compound; symmetry; system; functional; elastic strain energy [meV atom⁻¹]; uniaxial stress (tension positive) [GPa]
cubic AlNiMoTa; F4̄3m, #216; ε_[001] = +1.5%, uniaxial; SevenNet-0 (machine-learned potential); 0.484; 0.673